r2SCAN meta-GGA predicts that SrCaMgGa [F-43m] has a unscreened plasma energy of free electrons of 4.34 eV, a lowest plasmon of 10.38 eV, a plasmonic quality −ε1/ε2 at 633 nm of 0.36, a sunlight absorbed by an opaque piece of 37 %, a daylight through a 10 nm film of 26 % and a mean interband ε2 from 800 to 2500 nm of 28.